Calculated properties

crystal & space group & case & method & remark & substitution energy [eV] \\
\hline
MgCd3Sn2O8 & Imm2 & Sb substituting for Sn, 1 in 4 & r2SCAN & doubtful & 1.58 \\
Fr2LuAgBr6 & No. 139 & I substitutional on Br, 1 in 18 & PBEsol & - & 0.55 \\
Ru3NiAl4 & No. 139 & Pt substitutional on Ni, 1 in 4 & PET-OMat-S (machine-learned potential) & - & -0.98 \\
Ba2SrIn & No. 99 & Ca substitutional on Ba (12-fold site), 1 in 16 & HSE06 & - & -0.02 \\